Calculated properties

Task: estimate the PBEsol result for Cd3Zn3S4Se2 (space group P1).
Answer: computed largest energy gap near the Fermi level 1.150 eV and computed HOMO-LUMO energy gap ΔEHL 1.150 eV

Q: What does r²SCAN give for the neutral Va_Ca defect in Ca2Ni4InSi3 (space group P-4m2) (30 atoms per supercell)?
A: The avg. 1NN radial relaxation around the defect (+ outward, − inward) is -0.027 Å and the displacement d_max of the most displaced host atom is 0.091 Å.